With r2SCAN meta-GGA, we obtain for CePd₂As₂ (space group I4/mmm) a mean net atomic charge of Ce from Bader analysis of 1.60 e, a mean net atomic charge of Pd from Bader analysis of -0.33 e and a mean net atomic charge of As from Bader analysis of -0.47 e.